Simulation summary

Formula	Space group	System	Method	Result
Cd2CP2O6Cl2·5H2O	P-1	-	r²SCAN+rVV10	mean net atomic charge of Cd from Bader analysis 1.44 e; mean net atomic charge of H from Bader analysis 0.64 e; mean net atomic charge of C from Bader analysis -0.83 e; mean net atomic charge of P from Bader analysis 3.68 e; mean net atomic charge of O from Bader analysis -1.39 e; mean net atomic charge of Cl from Bader analysis -0.22 e
Rh4CuAl5	P4/mmm	-	r²SCAN	formation energy -0.98 eV/atom
Am4CmN5	I4/m	-	r²SCAN	m(Am) 5.59 Bohr magnetons; magnetic moment per Cm site 6.50 Bohr magnetons
RbCeZnTe3	Cmcm	-	r²SCAN+rVV10 shifted to the HSE06 gap	n∞ 2.37; electronic part of the relative permittivity (εel) 5.62; refractive index at 589 nm 2.52; long-wavelength refractive-index anisotropy 0.132; refractive-index anisotropy at 589 nm 0.173; direct absorption onset at α = 1 μm⁻¹ 2.98 eV
AgMnF5	C2/c	-	r²SCAN+U	principal EFG component Vzz at the Ag site 6.50 ×10²¹ V/m²; η of the EFG at Ag 0.72; principal EFG component Vzz at the Mn site -2.67 ×10²¹ V/m²; η of the EFG at Mn 0.54; Mn NQCC (absolute value) 21.3 MHz; maximum manganese nuclear quadrupole resonance (NQR) frequency 6.08 MHz
Ca2Mn2O5	Cm	-	r²SCAN+U	net magnetization 0.89 Bohr magnetons per atom
ErNi4Cd	F-43m	-	r²SCAN	elastic shear modulus 71.0 GPa; elastic modulus 184 GPa; Poisson's ratio ν 0.30; density 10.3 g/cm^3; bulk modulus B 150 GPa; elastic anisotropy (universal index) 0.11
YPd9Zn2	P4/mmm	-	r²SCAN	ρλ figure of merit along the worst transport axis 16.5 ×10⁻¹⁶ Ω m²
beta-barium hexafluorozirconate	-	-	r²SCAN	bulk modulus B 60.0 GPa
Li8NpSe6	R-3	-	r²SCAN	ab-plane hole mass 7.4 m_0; hole mass parallel to the c-axis 4.2 m_0
CaPt6B4	P-3m1	-	r²SCAN	bare conduction-electron plasma energy Ep 4.26 eV; lowest plasmon energy 15.93 eV; plasmonic FOM (−Re ε/Im ε) at 633 nm 0.35; opaque-surface solar absorptance α_sol 47 %; luminous transmittance T_lum for a 10 nm thin film 39 %; hyperbolic bandwidth 0.00 eV
C10H14Cl2N4O7P2	C2/c	-	r²SCAN+rVV10	E_hull 172 meV/atom; cohesion energy 4.74 eV/atom; density 1.82 g/cm^3
In3SbTe2	I4/mmm	121Sb Mössbauer spectrum	r²SCAN+rVV10	δ(Sb) relative to InSb -0.76 mm/s; e²qQ for Sb -2.77 mm/s; principal EFG component Vzz at the Sb site 6.33 ×10²¹ V/m²; η of the EFG at Sb 0.00
SrCu4Zn8	I4/mmm	-	r²SCAN	lightness (L*) 86; a* (CIELAB colour) 0.00; b* 5; CIE 1976 a,b chroma 5
Pd6Pt5Sn	Cmmm	-	r²SCAN	dNN(Pd–Pt) 2.78 Å; dNN(Pd–Sn) 2.78 Å; shortest Pt–Pt distance 2.78 Å
NaAgF6	R-3	-	r²SCAN	ratio of bulk modulus to shear modulus 1.95; vl 2.94 km s⁻¹; transverse elastic wave velocity vt 1.62 km s⁻¹; Debye-averaged speed of sound 1.81 km s⁻¹; Debye temperature (ΘD) 224 K; lower limit of lattice thermal conductivity 0.60 W m-1 K-1